Calculated properties

With HISS, we obtain for an As substitutional on O (As_O) in monoclinic HfO2 (space group #14) (on the O site with 3 Hf neighbours at a mean 2.08 Å, net spin 0 μB at charge +1 and 1 μB at charge 0) (remark: it has rearranged away from the named sites; one charge is never the lowest (negative U); this method missed its lab check) a transition level above valence band (+1/0) of 4.22 eV and a transition level below conduction band (+1/0) of 2.36 eV.